Calculated properties

r2SCAN+rVV10 run on Ga2NiRhLa in P4/nmm, no. 129, (100) slab, 8.5 Å film finished: surface energy = 1.6 J/m²
DFT-PBEsol run on YbCuAs2 in P4/nmm, (100) surface, 9.7 Å film finished: surface energy = 1.2 J/m²
MACE-MPA-0 (machine-learned potential) run on CuAg2SbSe4 in I-42m, no. 121, (100) slab, 14.3 Å film finished: surface energy = 0.4 J/m²
OFR2 run on CdO in I4/mcm, (110) surface, 10.8 Å film (remark: doubtful: it includes the strain energy of another functional's geometry) finished: surface energy = 0.7 J/m²; vs lab value: CdO (Fm-3m): mean surface energy = 0.5 J/m² (rough surface enthalpy from heat of dissolution of powder, heat of solution calorimetry)
DFT-r2SCAN run on Ba2SrCa in R3m, (11-20) surface, 8.3 Å film (remark: doubtful: the cells may differ in a second way, such as a distortion that only some of them made, so their differences needn't come from the stated change) finished: surface energy = 0.4 J/m²
DFT-HSE06 run on AlInPd2Ba in P4/nmm, no. 129, (100) slab, 9.1 Å film (remark: doubtful: it includes the strain energy of another functional's geometry) finished: surface energy = 0.8 J/m²
DFT-PBEsol run on silver selenate in Fddd, no. 70, (001) slab, 15.7 Å film finished: surface energy = 0.4 J/m²
HSE12s run on NiTi3 in Cmcm, no. 63, (001) slab, 4.1 Å film (remark: doubtful: it includes the strain energy of another functional's geometry) finished: surface energy = 2.0 J/m²
rev-vdW-DF2 run on Zn5Ti2Si in Pbam, no. 55, (100) slab, 13.7 Å film (remark: doubtful: it includes the strain energy of another functional's geometry) finished: surface energy = 2.0 J/m²
DFT-HSE06 run on In2AuPd8 in C2/m, no. 12, (001) slab, 12.1 Å film (remark: doubtful: it includes the strain energy of another functional's geometry) finished: surface energy = 1.4 J/m²
DFT-r2SCAN run on Zr5CaN6 in C2/m, no. 12, (010) slab, 4.9 Å film finished: surface energy = 3.4 J/m²
r2SCAN+SOC run on Pt2RuSc3 in P-3m1, no. 164, (10-10) slab, 11.8 Å film (remark: doubtful: it includes the strain energy of another functional's geometry) finished: surface energy = 1.7 J/m²
EAM (force field) run on NiPdCo in C2/m, no. 12, (100) slab, 5.3 Å film finished: surface energy = 1.7 J/m²
DFT-HSE06 run on Cu3PdPt2 in P4/mmm, no. 123, (110) slab, 5.8 Å film (remark: doubtful: it includes the strain energy of another functional's geometry) finished: surface energy = 1.7 J/m²
DFT-r2SCAN run on TiNiCuAl in F-43m, (110) surface, 10.4 Å film finished: surface energy = 2.0 J/m²
PBEsol+D3(BJ) run on MgHg2Te3 in Cc, (010) surface, 20.6 Å film (remark: doubtful: it includes the strain energy of another functional's geometry) finished: surface energy = 0.5 J/m²
DFT-HSE06 run on Ge4C in C2/m, (110) surface, 14.4 Å film (remark: doubtful: it includes the strain energy of another functional's geometry) finished: surface energy = 1.0 J/m²
DFT-r2SCAN run on Li9BiSb2 in Immm, (001) surface, 6.9 Å film finished: surface energy = 0.6 J/m²
DFT-PBEsol run on KBa2BiO5 in Immm, (100) surface, 8.6 Å film finished: surface energy = 0.5 J/m²
EAM (force field) run on TaW2Mo in F-43m, (110) surface, 11.2 Å film finished: surface energy = 2.3 J/m²
DFT-HSE06 run on MgBaO2 in P4/nmm, no. 129, (100) slab, 5.9 Å film finished: surface energy = 1.0 J/m²
r2SCAN+SOC run on Ga2AgSc2 in C2/m, no. 12, (010) slab, 6.3 Å film (remark: doubtful: it includes the strain energy of another functional's geometry) finished: surface energy = 1.5 J/m²
r2SCAN+SOC run on ZrRhGa in P-62m, (10-10) surface, 18.7 Å film (remark: doubtful: it includes the strain energy of another functional's geometry) finished: surface energy = 2.1 J/m²
WC run on In4Rh5Nb in P4/mmm, no. 123, (110) slab, 8.6 Å film (remark: doubtful: it includes the strain energy of another functional's geometry) finished: surface energy = 1.6 J/m²